Crystal & Symmetry & Method & Surface formation energy [J/m2] \\
\hline
(1 1 1)-oriented Ho$_2$Au$_2$In surface & P4/mbm & r2SCAN & 1.18 \\